Simulation summary

1. orthorhombic Ti$_{2}$AgAu (Pmm2), 3/3 SL: r²SCAN formation enthalpy -0.2 eV/atom
2. hexagonal BaCuAs (P6$_{3}$/mmc): rev-vdW-DF2 (remark: doubtful: it includes the strain energy of another functional's geometry) formation enthalpy -0.8 eV/atom
3. Zr4In2AlGa (Cmmm), 2 + 2 superlattice: MACE-MPA-0 (machine-learned potential) volume per atom 21 Å3/atom
4. SiP, two-dimensional crystal, parallel bilayer, P-on-Si stacking: r2SCAN+D3(BJ) ionization potential (IP) 5.7 eV
5. orthorhombic Ni$_{2}$MnFe (Pmmm), 3/3 SL: r2SCAN-L (remark: doubtful: it includes the strain energy of another functional's geometry) formation enthalpy 0.0 eV/atom
6. trigonal Zn$_{2}$CrWN$_{4}$ (P3m1), 2/2 SL: PBEsol+DMFT largest long-lived d-shell local moment in the paramagnetic state 0.189 μB, highest instantaneous on-site magnetic moment of the d electrons 1.889 μB, quasiparticle mass enhancement 1/Z 1.400
7. Nb2WAl (P4/mmm): HSE theoretical energy gap 0.0 eV
8. orthorhombic BaSrOTe (Pma2), 2/2 SL: r²SCAN volume per atom 30 Å3/atom
9. trigonal ordered Ba$_{0.5}$Sr$_{0.5}$AuAs (P$\bar{3}$m1), 1/1 SL: r²SCAN volume per atom 26 Å3/atom
10. Cu2InAlS2TeSe (P1), 3 + 3 superlattice: PET-MAD-S 1.6 (machine-learned potential) formation enthalpy -0.7 eV/atom
11. trigonal TiNbC (P$\bar{3}$m1), 2/2 SL: PBEsol+D3(BJ)-ATM formation enthalpy -0.6 eV/atom
12. tetragonal LaCoSi$_{3}$ (I4mm): r²SCAN DOS near E$_{F}$ (about ±0.4 eV) 0.345 states/eV per atom